DFT results

Pt2Mo-type Ni2V [Immm] (+0.8% biaxial strain in the (010) plane) was studied in MACE-MPA-0 (machine-learned potential), where its total energy per atom referenced to zero strain equals 0.886 meV/atom and its half-trace of the in-plane stress tensor (compression negative) equals 1.490 GPa. Within MACE-MPA-0 (machine-learned potential), Ir2In2B [Immm] (at 4.5 GPa) (remark: without LO-TO splitting) is found to have a top zone-centre optical mode of 546 cm⁻¹.